Calculated properties

DFT-PBE predicts that Pb<sub>2</sub>SeTe in P4/mmm, #123 (+1.5% [110] uniaxial strain) has a strain energy E<sub>s</sub> of 2.287 meV per atom and an applied uniaxial stress (σ > 0 for tension) of 1.466 GPa.
PBE+D3(BJ) gives PtSn<sub>2</sub>S<sub>5</sub>Se in P3m1, #156 (-0.5% [0001] uniaxial strain) a lattice parameter along the a axis of 3.662 angstrom, a c of 16.34 angstrom, a density of 5.878 g/cm^3, a nearest-neighbor distance averaged over all atoms of 2.536 angstrom, a shortest center-to-vertex distance in the Sn coordination polyhedron of 2.577 angstrom and a maximum first-shell bond length around tin of 2.675 angstrom.
PBE+D3(BJ) gives Ga<sub>5</sub>In<sub>3</sub>TeSe<sub>7</sub> in Cm, #8 (+0.8% isotropic strain within the (100) plane) a volume of 27.3 Å^3/atom.
DFT-PBE gives TiBa<sub>3</sub>O<sub>5</sub> in I4/mcm, #140 (-1% isotropic strain within the (110) plane) a strain energy E<sub>s</sub> of 1.570 meV per atom and an average in-plane normal stress (+ tensile, − compressive) of -1.266 GPa.
PET-OMat-S (machine-learned potential) predicts that Ti<sub>3</sub>WO<sub>8</sub> in C2/m, #12 (remark: without LO-TO splitting) has an ω<sub>max</sub>(Γ) of 707 cm⁻¹.
DFT-PBE gives Al<sub>3</sub>Ag<sub>2</sub>Co<sub>2</sub> in Cm, #8 a volume of 14.7 Å^3/atom.
PBE+D3(BJ) predicts that BiInTa2Se8 in P2 has a shortest center-to-vertex distance in the Bi coordination polyhedron of 2.837 angstrom and a maximum first-shell bond length around bismuth of 2.934 angstrom.
DFT (LDA) gives TaHfSi<sub>2</sub> in Pmmm, #47 a density of states within about 0.2 eV of the Fermi energy of 0.504 states/eV per atom and a Fermi-surface average of v<sub>F</sub> of 5.953 10⁵ m/s.